Crystal  Space group  Theory  V/N [Å³ per atom]
Ir₃BaP₂  No. 191  r2SCAN meta-GGA  17.1
LaCsS₂  No. 166  r2SCAN+rVV10  32.3